Simulation summary

bare, unpassivated (110) NiAl, O atom (bonded to C; O-C 1.16 Å; one of 2 alike) of intact adsorbed Ni(CO)4, surface concentration Γ = 1.08 nm⁻² by RPBE ΔSCF on r2SCAN+rVV10 geometries (remark: its lab check passed, but had no case like this; partly dissociated, with a bond stretched by over 18%; at best metastable, as a reacted form is lower) => core-level O 1s binding energy (from the Fermi level, calibrated to one measured line) 531.67 eV
the aqueous cleavage of the Si-N bond of Si(OH)3-NHSi(CH3)3 (a cluster model of SiCN) by H3PO4, 3 further explicit waters, etchant at 1 mol/L, associative path by LC-ωPBE-D3(BJ)/SMD//B3LYP-D4 (remark: this method missed its lab check) => Gibbs energy of the reactant complex relative to the separated reactants (25 °C) 0.9 kJ/mol, Gibbs energy of the first transition state relative to the separated reactants (Si-O forms, 25 °C) 13.7 kJ/mol, Gibbs energy of the intermediate relative to the separated reactants (adduct, 25 °C) -4.4 kJ/mol, Gibbs energy of the second transition state relative to the separated reactants (Si-N breaks and H transfer, 25 °C) 19.9 kJ/mol, Gibbs energy of the product complex relative to the separated reactants (25 °C) -64.4 kJ/mol
Li + Si system (two neutral atoms in free space), lowest unrestricted SCF solution located by scalar-relativistic r2SCAN => expectation value of S² (1.2 Å apart) 0.77, expectation value of S² (1.3 Å apart) 0.77, expectation value of S² (1.4 Å apart) 3.75, expectation value of S² (1.5 Å apart) 3.75, expectation value of S² (1.6 Å apart) 3.75, expectation value of S² (1.8 Å apart) 3.75
4H-SiC (P63mc), P on Si's site, 4H polytype, quasi-cubic (k) Si site, charge +1 by r2SCAN meta-GGA => distance from P to C (the 4 nearest C) 1.82 Å, stretching force constant between P and C (the 4 nearest C) 10.1 eV/Å²
m-zirconium oxide, Zr-site Ir (Ir_Zr) by r2SCAN meta-GGA => distance from the Ir atom to its nearest neighbour, O (charge +3) 1.88 Å, displacement of the Ir atom from the lattice site (charge +3) 0.05 Å, distance from the Ir atom to its nearest neighbour, O (charge -1) 2.01 Å, displacement of the Ir atom from the lattice site (charge -1) 0.30 Å, distance from the Ir atom to its nearest neighbour, O (charge -3) 2.00 Å, displacement of the Ir atom from the lattice site (charge -3) 0.93 Å
beta-silicon nitride (P63/m), P–H defect pair (P_Si–H_i), total magnetization (μB): 0 for q = 0, 1 for q = -1 by HISS (remark: it has rearranged away from the named sites; one charge is never the lowest (negative U); from an extrapolated curve; such barriers missed their lab check, and real ones can be far lower) => classical capture barrier from the configuration-coordinate curves (electron capture at charge 0) 0.04 eV, Marcus capture barrier (electron capture at charge 0) 0.04 eV, Marcus capture barrier (hole capture at charge -1) 0.99 eV
gaseous MgCp(NHMe), name: (cyclopentadienyl)(methylamido)magnesium by binary-encounter-Bethe (BEB) theory on Hartree-Fock orbitals with an ωB97M-V threshold (remark: not checked against measurements) => total electron-impact ionization cross section at 50 eV 18.2 Å², total electron-impact ionization cross section at 70 eV 19.0 Å², total electron-impact ionization cross section at 100 eV 18.3 Å², total electron-impact ionization cross section at 200 eV 14.3 Å², total electron-impact ionization cross section at 500 eV 8.29 Å², total electron-impact ionization cross section at 1000 eV 5.00 Å²
bare Ir(111), Si atom (bonded to 4 Cl, and to Ir of the surface) of intact adsorbed SiCl4, coverage 0.98 per nm² by PBEsol ΔSCF on r2SCAN+rVV10 geometries (remark: its lab check passed, but had no case like this; at best metastable, as a reacted form is lower) => core-level Si 2p3/2 binding energy (from the Fermi level, calibrated to one measured line) 101.42 eV